Calculated properties

Task: estimate the HSE06 result for Hᵢ in hexagonal GaN (charge 0, spin 1/2, about C3v symmetry) (remark: this charge is never the stable one).
Answer: net spin on all the Ga atoms 0.05 electrons, net spin on all the H atoms 0.57 electrons and net spin on all the N atoms 0.38 electrons

Task: estimate the r2SCAN on HSE06 geometries result for the Ga_Si–Hᵢ center in quartz (SiO₂) [#154] (charge -1, spin 1/2, about C1 symmetry) (remark: this charge is never the stable one).
Answer: net spin on all the Ga atoms 0.55 electrons, net spin on all the H atoms 0.00 electrons, net spin on all the O atoms 0.43 electrons and net spin on all the Si atoms 0.02 electrons

Task: estimate the r2SCAN on HSE06 geometries result for Rh_Ga in InGaZnO₄ [#10] (Ga and Zn ordered in rows, charge +1, spin 1/2, about Cs symmetry).
Answer: net spin on all the Ga atoms 0.02 electrons, net spin on all the In atoms 0.00 electrons, net spin on all the O atoms 0.35 electrons, net spin on all the Rh atoms 0.61 electrons and net spin on all the Zn atoms 0.02 electrons

Q: What does DD-PBE0 on HSE06 geometries give for V_O in beta-Ga₂O₃ [#12] (charge +1, spin 1/2, on the O site with 3 Ga at a mean 1.91 Å, about Cs symmetry) (remark: this charge is never the stable one)?
A: The net spin on all the Ga atoms is 0.64 electrons and the net spin on all the O atoms is 0.36 electrons.

Q: What does PBEsol on HSE06 geometries give for V_P in cubic GaP (charge 0, spin 1/2, about Cs symmetry) (remark: this charge is never the stable one)?
A: The net spin on all the Ga atoms is 0.61 electrons and the net spin on all the P atoms is 0.39 electrons.